Computed values

According to r²SCAN, CaCdK2P2 (Ibam) has a formation energy from the elements of -0.7 eV atom⁻¹. According to r²SCAN, TlI (Cmcm) has a formation energy from the elements of -0.8 eV atom⁻¹. When TlI (Cmcm) is measured, the formation enthalpy is -123.8 kJ/mol (298 K). According to r²SCAN, CTc3Th (Pm-3m) has a formation energy from the elements of -0.1 eV atom⁻¹. According to r²SCAN, LaC6 (R-3m) has a formation energy from the elements of -0.1 eV atom⁻¹.